Calculated properties

Compound  Space group  System  Method  Remark  Result
gaseous NbI5  -  10 Pa in 100 Pa of N2  unimolecular rate theory on CCSD(T)//PBE0-D3(BJ)  the same calculation in ωB97M-V missed its lab check on main-group rates  log10(k_max / s⁻¹) for total one-step unimolecular decomposition at 100 °C, with k_max an upper bound -2.0; log10(k_max / s⁻¹) for total one-step unimolecular decomposition at 200 °C, with k_max an upper bound 1.1; log10(k_max / s⁻¹) for total one-step unimolecular decomposition at 300 °C, with k_max an upper bound 2.9; log10(k_max / s⁻¹) for total one-step unimolecular decomposition at 400 °C, with k_max an upper bound 4.0; temperature giving an upper bound of 0.01 s⁻¹ on the total first-order rate constant for one-step unimolecular decomposition 100 °C
cubic AlSb  F-43m, #216  coherent (111) twin boundary, twinned by rotation, not reflection, both in-plane axes shortened by 2%, boundary recurring every 36 Å  DFT-r2SCAN  not checked against measurements; a shift away from the gap comes only from the repetition  theoretical band-gap shrinkage -0.029 eV; VBM shift relative to the perfect crystal 0.012 eV; CBM shift relative to the perfect crystal 0.040 eV
otherwise H-terminated Si(110)  -  reaction AsH3(g) → AsH2* + H* (dissociative adsorption) at two bonded surface atoms (bare Ge and bare Ge), A = 1.25 nm² per surface cell  HSE06-D3(BJ)//r2SCAN+rVV10 with a CCSD(T) cluster correction  not checked against measurements  adsorption energy prior to reaction, negative for binding -0.73 eV; E(product) − E(separated reactants) -2.03 eV
Si30C10O55H30 model of organosilicate glass (SiCOH) with a methyl-to-silicon ratio of 1:3  -  one Kr atom, at rest in the lowest-energy site of one cell, centered 3.22 Å from the nearest atom of the pristine glass, shortest contact Kr–H 3.28 Å  r2SCAN+rVV10  the glass is a bond-switching model  harmonic wavenumber ν̃ of the highest-frequency guest mode in a rigid glass matrix 30 cm-1; 2nd largest harmonic wavenumber of the guest species with the host immobilized 30 cm-1; ω_harm of the guest (3rd highest mode, fixed host) 20 cm-1
NH2- and NH-covered beta-phase Si3N4(0001) (6.0 and 6.0 per nm², respectively)  -  B atom (in BCl2; bonded to 2 Cl, and to N of the surface) of the adsorbed product of the step N-H* + BCl3 → N-BCl2* + HCl, 0.67 nm⁻² coverage  PBEsol ΔSCF on r2SCAN+rVV10 geometries  not checked against measurements; the product may have lower forms; less sure, as electrons probably drifted into a level that the hole pulls down  B 1s chemical shift referenced to the boron atom bonded to 3 Cl in the free BCl3 molecule -3.78 eV
adsorbed CH3NHC on Cu(111)  -  -  RPBE//rev-vdW-DF2  the same calculation in rev-vdW-DF2 missed its lab check  formation energy relative to CH4(g), NH3(g) and H2(g) 3.93 eV
Langmuir–Hinshelwood reaction between C6H6* and O* giving cyclo[CCHCHCHCHCH]* and OH* on W(110)  -  -  harmonic transition-state theory on rev-vdW-DF2  this method missed its lab check on barriers  log10(kf/s⁻¹) at 200 °C, per site at unit coverages -2.0; log10(kf/s⁻¹) at 300 °C, per site at unit coverages 0.6; log10(kf/s⁻¹) at 400 °C, per site at unit coverages 2.4; log₁₀(k_−1/s⁻¹), reverse step, per site with θ = 1 for each reacting adsorbate, T = 300 °C 11.3
zinc blende Al0.83Sc0.17N with La on 8.33% of the cation sites  -  stress-free, one quasi-random Al36Sc8La4N48 cell  r2SCAN+rVV10  not checked against measurements  cell length a 4.543 Å
low-density amorphous InGaZnO4 (5.24 g/cm³)  -  Zn atom (bonded to 4 O; 2.44 Å from the defect) at interstitial H (charge -1; as a hydroxyl; nearest metals Zn at 2.4 Å, In at 2.6 Å, In at 3.0 Å, Ga at 3.2 Å and Ga at 3.2 Å)  LAK on r2SCAN geometries  such values missed their lab check; a learned potential made the glass; metals trap two of the electrons, and in HSE06 such forms are almost never as stable as charge +1; includes a lasting rearrangement of the glass  QCC C_Q for Zn-67 -25.2 MHz
monoclinic (P21/c) ZrO2 with Dy on 6.25% of the cation sites and compensating vacancies on 1.56% of the O sites  -  stress-free, one quasi-random Zr30Dy2O63 cell  r2SCAN+rVV10  -  mean atomic charge of Dy from Bader analysis 2.20 e; mean atomic charge of Zr from Bader analysis 2.68 e; mean atomic charge of O from Bader analysis -1.35 e
oxygen vacancy (V_O) in amorphous indium gallium zinc oxide with In:Ga:Zn = 5:1:3  -  mean of 7 O sites, each with 2 In + 2 Zn nearest neighbours, EF = CBM, against ½O2  DFT-HSE06  a learned potential made the glass; not checked against measurements  E_f (q = +2) 2.46 eV
cubic TiN  Fm-3m, #225  under [111] uniaxial compressive stress  DFT-r2SCAN  -  transverse strain along [1-10] at 12% compressive strain 3.6 %; transverse strain along [1-10] at 14% compressive strain 4.4 %; transverse strain along [1-10] at 16% compressive strain 5.3 %; transverse strain along [1-10] at 18% compressive strain 6.3 %; transverse strain along [1-10] at 19.3% compressive strain 7.1 %; transverse strain along [1-10] at 20% compressive strain 7.6 %
CN adsorbed on Ru(0001) precovered with 5.9 N per nm²  -  1.02 nm² cell  r2SCAN+rVV10//rev-vdW-DF2  the same calculation in rev-vdW-DF2 missed its lab check on clean surfaces  formation energy relative to CH4(g), NH3(g) and H2(g) 2.51 eV; ΔE_ads relative to the clean surface (positive = weaker adsorption) 0.70 eV
Rh2As  Fm-3m  -  DFT-PBEsol  not checked against measurements  ρ₀λ product (constant mean free path approximation) 10.2 ×10⁻¹⁶ Ω m²
BuPO3H2 adsorbed on Si(100)-(2×1), with one Cl on each dimer atom  -  0.42 intact molecules per nm²  r2SCAN+rVV10  not checked against measurements; at best metastable, as a reacted form is lower in r2SCAN+rVV10; a bond of the surface opens  ΔE_ads (negative means binding) -0.83 eV
hexafluoroacetylacetone (enol) adsorbed on amorphous SiO2 with 2.1 OSiMe3 and 2.1 OH per nm²  -  0.69 intact molecules per nm²  r2SCAN+rVV10  one small patch, and a learned potential made the glass; the surface is metastable, as it has a lower form  shortest nonbonded distance from H of the adsorbed species to O of the substrate surface 2.19 Å; largest Δr(O–H) upon adsorption -0.012 Å
added K atom in borophosphosilicate glass, 3 B + 2 P per 14 Si  -  total cell charge +1, mean over cells of the lowest-energy site  DFT-r2SCAN  the glass is a bond-switching model  Bader charge on the K atom 0.91 e; M_tot 0 μ_B
Mo/N-terminated β-Mo2N(001) with adsorbed MoO2(NH3)Br  -  -  r2SCAN+rVV10//rev-vdW-DF2  the same calculation in rev-vdW-DF2 missed its lab check  formation energy relative to Mo(s), HBr(g), NH3(g), H2O(g) and H2(g) -5.27 eV
dissociation of SeCl3 into SeCl2 and Cl in the gas phase  -  -  r2SCAN-D4//ωB97X-D3(BJ)  not checked against measurements  bond dissociation energy at 0 K 1.48 eV
isolated system of one neutral molybdenum atom and one neutral lead atom  -  lowest potential curve found, separated-atom asymptote set to zero  scalar-relativistic Hartree-Fock  not checked against measurements  potential energy of interaction with the atoms 0.9 Å apart 469.1 eV; potential energy of interaction with the atoms 1 Å apart 298.7 eV
tetragonal SrHg2In2  I4/mmm, #139  cell and coordinates from the r²SCAN meta-GGA  PBEsol + Boltzmann transport with a constant relaxation time  the same calculation in r2SCAN missed its lab check on Hall coefficients for a constant mean free path; a component's sign depends on the scattering that is assumed  ordinary RH (B ∥ a, B → 0, 295 K) 2.77 ×10⁻¹⁰ m³/C; low-field ordinary Hall coefficient RH at 295 K for B ∥ c -0.166 ×10⁻¹⁰ m³/C; direction-averaged initial slope dρ_H/dB of the ordinary Hall resistivity at 295 K (negative if electron-like) 1.79 ×10⁻¹⁰ m³/C
an isolated pair of neutral S atoms  -  lowest electronic state found, classical scattering by the repulsive part of the potential, by centre-of-mass energy  scalar-relativistic Hartree-Fock  not checked against measurements  diffusion cross-section Q⁽¹⁾ at E = 100 eV 3.23 Å²; diffusion cross-section Q⁽¹⁾ at E = 300 eV 1.78 Å²; diffusion cross-section Q⁽¹⁾ at E = 1000 eV 0.777 Å²; diffusion cross-section Q⁽¹⁾ at E = 3000 eV 0.328 Å²
HfO2 (amorphous)  -  reaction Hf-O + CH3OH → Hf-OCH3 + H-O of one molecule with one Hf-O bond, a single typical 2.2 Å bond between the attacked Hf (bound to 8 O) and the leaving O (bound to 3 Hf, angles to the bond 103° and 144°)  transition-state theory on r2SCAN+rVV10  not checked against measurements; a learned potential made the glass; other bonds change too; may be several orders of magnitude too high; the search is unsure in glasses with a metal; the attacked bond doesn't fully break; no tunnelling or back reaction  log₁₀ k_eff (effective rate per bond in s⁻¹, equilibrium with 1 bar gas, 25 °C) -70.6
amorphous SiC:H with a hydrogen content of 42 at.% (simulation cell Si40C44H60)  -  one CH4 molecule, at the minimum-energy site of one simulation cell, centre 1.65 Å from the closest atom of the guest-free glass, closest contact H···H = 1.92 Å  r2SCAN on r2SCAN+rVV10 geometries  not checked against measurements; the glass is a bond-switching model  insertion energy (from the gas phase, negative when bound) 0.70 eV
the reaction AlH(N(CH3)3)* → AlH* + N(CH3)3* on Al-terminated Al3Ti(110)  -  -  harmonic transition-state theory on optB88-vdW//rev-vdW-DF2  the same calculation in rev-vdW-DF2 missed its lab check on barriers  log₁₀ of the forward rate constant kf (s⁻¹) at 200 °C 8.5; log₁₀ of the forward rate constant kf (s⁻¹) at 300 °C 9.4; log₁₀ of the forward rate constant kf (s⁻¹) at 400 °C 10.0; log₁₀(k_−1/s⁻¹), reverse step, per site with θ = 1 for each reacting adsorbate, T = 300 °C 8.1
the fcc Rh(111) / 7.1 S atoms per nm² / fcc Rh(111) junction  -  listed from the bottom up, close-packed rows parallel, the two leads twinned  PBEsol + Landauer transport  the same calculation in r2SCAN missed its lab check on sharp joins of pure metals; an idealized interface  resistance-area product 0.639 fΩ m²; average electron reflection coefficient 58.0 %; Landauer G/A 0.9090 ×10¹⁵ S/m²
clean molybdenum (110) surface  -  reaction InMe3 → InMe2* + Me* (InMe3 = trimethylindium) at a full inhibitor layer of (dimethylamino)trimethylsilane (bound by SiMe3(NMe2) → SiC5H14N* + ½ H2; 2.0 per nm²), less one molecule per cell,, A = 1.54 nm² per cell  r2SCAN+rVV10  not checked against measurements; other bonds change too  reaction energy before product desorption, relative to the separated reactants -4.12 eV
gaseous Ir(NMe2)2  -  name: bis(dimethylamido)iridium  ωB97M-V//ωB97X-D3(BJ)  not checked against measurements; spin-contaminated  vertical ionization energy 7.37 eV
InP (110) surface, bare before adsorption, with 16.3 × 10¹⁴ Cl atoms/cm² adsorbed  -  reaction 1/2 Cl2(g) → Cl(surface), surface area of 1.47 nm² per cell  rev-vdW-DF2//r2SCAN+rVV10  r2SCAN+rVV10 missed its lab check on metals; a rebuilt layer, which a real surface needn't reach  average ΔE of reaction over the coverage range from zero to the present coverage -1.46 eV; avg. reaction energy, initial coverage 12.2 nm⁻², final coverage as stated -1.09 eV
gaseous FeBr2(CO)  -  name: dibromo(carbonyl)iron  binary-encounter-Bethe (BEB) theory on Hartree-Fock orbitals with an ωB97M-V threshold  not checked against measurements; its ionization threshold is unsure; Hartree-Fock's electronic state may differ from DFT's  total electron ionization cross section at 70 eV 13.4 Å²; total electron ionization cross section at 100 eV 12.9 Å²; total electron ionization cross section at 200 eV 10.2 Å²; total electron ionization cross section at 500 eV 6.13 Å²; total electron ionization cross section at 1000 eV 3.77 Å²
HI on an otherwise clean Ir(111) surface  -  0.98 intact molecules per nm²  r2SCAN+rVV10  at best metastable, as a reacted form is lower in r2SCAN+rVV10  length of the shortest adsorbate-to-surface I-Ir bond 2.66 Å; largest Δr(I–H) upon adsorption 0.027 Å
amorphous In-Ga-Zn oxide (In:Ga:Zn = 2:1:2)  -  In atom (neighbours O at 2.05, 2.16, 2.16, 2.18 and 2.39 Å; nearest metal Zn at 3.05 Å; 2.12 Å from the defect) at an O vacancy (charge +1; the missing O was bonded to 2 In and 1 Ga; nearest metals In at 1.7 Å, In at 2.1 Å, Ga at 2.1 Å, Ga at 3.2 Å and Zn at 3.4 Å)  DFT-r2SCAN  not checked against measurements; a learned potential made the glass; it may ionize in a larger cell; this method's Ga and In couplings were 30 to 70% too small in two measured radicals; the isotropic part lacks core polarization; this form is never the stable one in HSE06  Fermi contact term for ¹¹⁵In 788 MHz; ¹¹⁵In A-tensor principal value (smallest by absolute value) 747 MHz; intermediate-magnitude principal value of the ¹¹⁵In hyperfine tensor 753 MHz; ¹¹⁵In HFCC (largest-magnitude principal component) 864 MHz